First-principles data

compound & space group & case & method & remark & result \\
\hline
rock-salt InN & Fm-3m & (110) surface, 11.7 Å film & PET-OMAD-S (machine-learned potential) & - & surface energy γ 1.7 J/m2 \\
Ag2CuAl2 & Immm & - & revPBE+D3(BJ) & - & density of states N(E) averaged over approximately E$_{F}$ ± 0.2 eV 0.296 states/eV per atom \\
TiSnSe$_{4}$ & P2/m & free-standing 2D crystal, 2 layers & r2SCAN+rVV10 & - & vacuum work function 5.9 eV \\
YSeH & P$\bar{6}$m2 & (11$\bar{2}$0) surface plane, 5.7 Å film & PW91 & - & valence band maximum below the vacuum level 4.5 eV \\
Hf$_{2}$GeSiO$_{8}$ & I$\bar{4}$m2 & point defect N$_{\mathrm{O}}$ (next to 1 Si), 12.5% N & PBEsol & - & total magnetization of the cell 1 μ_B; largest on-site spin moment 0.502 μ_B \\
fluorite-type CoSi2 & Fm-3m & neutral Si vacancy, 24-atom cell, Co-rich & PBEsol & doubtful: it includes the strain energy of another functional's geometry & defect formation energy 2.0 eV \\
Li$_{2}$GeO$_{3}$ & Cmc2$_{1}$ & (110) surface plane, 9.5 Å film & PBEsol & - & average distance from each atom to its closest neighbor 1.783 Å; height difference between the highest and lowest nuclei in the film 9.395 Å; smallest interatomic separation 1.688 Å \\
TiCuAl3 & P3m1 & Zn substituting for Cu, 1 in 6 & PBEsol & - & cell length a 4.181 Å; lattice constant c 5.413 Å; average distance from the dopant site to its 11 nearest neighbors 2.696 Å; change in average atomic volume 0.836 % \\